Calculated properties

Pb2BiVO6 in P4/mmm (at a pressure of 6 GPa) was studied in r2SCAN (remark: not the ground state), where its spin polarisation in the vicinity of the Fermi level equals 59.83 % and its maximum local spin moment equals 0.827 μB.
TiVO4 in Cmmm (+3% biaxial strain in the (001) plane) was studied in PBE, where its spin polarisation in the vicinity of the Fermi level equals 99.01 %, its maximum local spin moment equals 0.986 μB, its energy relative to the unstrained structure equals 17.81 meV atom⁻¹ and its ⟨σ∥⟩ (tension positive) equals 8.967 GPa.
Within PBEsol, a sheet of VTe2 (+1% biaxial strain in its plane) is found to have a spin polarisation in the vicinity of the Fermi level of -20.79 %, an energy relative to the unstrained structure of 0.777 meV atom⁻¹ and an average in-plane stress σ2D (+ tensile, − compressive) of 0.648 N/m.
TiYAl2O6 in P-3m1 was studied in LDA, where its spin polarisation in the vicinity of the Fermi level equals 99.88 % and its maximum local spin moment equals 0.708 μB.
Within LDA, HfVO4 in Pmc21 (under uniaxial strain of +1% in the [001] direction) (remark: doubtful) is found to have a spin polarisation in the vicinity of the Fermi level of 47.84 %.
Within AM05, Hf3V2CN4 in R3m is found to have a spin polarisation in the vicinity of the Fermi level of 7.41 % and a maximum local spin moment of 0.374 μB.
Within PBE, CaCoSO in Cmcm (remark: doubtful) is found to have a spin polarisation in the vicinity of the Fermi level of -33.57 %.
Within PBE, Fe3Pd4Ni2Si3 in P-3m1 is found to have a spin polarisation in the vicinity of the Fermi level of -53.25 % and a maximum local spin moment of 2.800 μB.
Within PBEsol, TaMnFe4 in P-6m2 is found to have a spin polarisation in the vicinity of the Fermi level of -0.07 % and a maximum local spin moment of 2.966 μB.
Fe3Co2Mn in P-3m1 (under biaxial strain of +2% in the (10-10) plane, other dimensions fixed) was studied in PBEsol (remark: doubtful), where its spin polarisation in the vicinity of the Fermi level equals 31.88 %.
CeNiAs in P63/mmc was studied in PBEsol, where its spin polarisation in the vicinity of the Fermi level equals 55.63 % and its maximum local spin moment equals 0.604 μB.
Within PBE, LiMg6MnO8 in P4/mmm ((100) in-plane biaxial strain of +2%) (remark: doubtful: the average over energy may be far from the value at the Fermi level itself, and can even change the other way) is found to have a spin polarisation in the vicinity of the Fermi level of 88.33 %.
Sr2ZrRuO6 in P4/mmm was studied in PBEsol, where its spin polarisation in the vicinity of the Fermi level equals 1.28 %.
Within PBEsol, Ca2TiVO6 in P4/mmm (at a pressure of 6 GPa) is found to have a spin polarisation in the vicinity of the Fermi level of 30.40 %.
Within LDA, MnNiS2 in R-3m is found to have a spin polarisation in the vicinity of the Fermi level of -11.65 % and a maximum local spin moment of 3.139 μB.
MgMn6Ga6 in P6/mmm was studied in PBEsol (remark: doubtful), where its spin polarisation in the vicinity of the Fermi level equals 22.99 % and its maximum local spin moment equals 1.633 μB.
Within LDA, spinel Mg2VO4 (FM ordering) is found to have a spin polarisation in the vicinity of the Fermi level of 99.59 % and a maximum local spin moment of 1.044 μB.
Within LDA, Cs2AgCoF6 in Fm-3m is found to have a spin polarisation in the vicinity of the Fermi level of -68.69 % and a maximum local spin moment of 2.450 μB.
CoPdGeSi in Pmm2 (cell parameters taken from CoNiGeSi) was studied in WC (remark: doubtful), where its spin polarisation in the vicinity of the Fermi level equals -26.69 %.
NbMoCo6 in P-6m2 (under uniaxial strain of -2.25% in the [0001] direction) was studied in PBE, where its spin polarisation in the vicinity of the Fermi level equals 7.10 %, its energy relative to the unstrained structure equals 7.836 meV atom⁻¹ and its uniaxial stress (+ tensile, − compressive) equals -8.552 GPa.
Co4FePt3 in I4/mmm (under biaxial strain of +3% in the (001) plane, other dimensions fixed) was studied in PBE (remark: doubtful), where its spin polarisation in the vicinity of the Fermi level equals -73.61 % and its energy relative to the unstrained structure equals 31.74 meV atom⁻¹.
Fe3Pt4Ni5 in Amm2 (+1.5% biaxial strain in the (010) plane) was studied in PBEsol, where its spin polarisation in the vicinity of the Fermi level equals -49.74 %, its maximum local spin moment equals 3.020 μB, its energy relative to the unstrained structure equals 6.359 meV atom⁻¹ and its ⟨σ∥⟩ (tension positive) equals 5.671 GPa.
Fe3AlGe in Pm-3m was studied in PBEsol, where its spin polarisation in the vicinity of the Fermi level equals -61.45 % and its maximum local spin moment equals 2.010 μB.
Within PBEsol, TiTa2CN2 in P-6m2 is found to have a spin polarisation in the vicinity of the Fermi level of 0.94 %, an intraband plasma frequency ωp (isotropic average) of 4.250 eV, a Drude plasma frequency for light polarized in the basal plane of 4.720 eV, an intraband plasma energy for polarisation parallel to the c axis of 3.105 eV, a bulk resistivity × MFP, directional mean of 10.20 10⁻¹⁶ Ω m² and a ρ0λ within the basal plane of 8.761 10⁻¹⁶ Ω m².